Simulation summary

We ran TM on CuHg$_{2}$AlSe$_{2}$S$_{2}$ (Fmm2, #42) and found that its ΔE$_{mix}$ vs. I-42m CuHg$_{2}$AlS$_{4}$ and I-42m CuHg$_{2}$AlSe$_{4}$ is 5.533 meV atom⁻¹.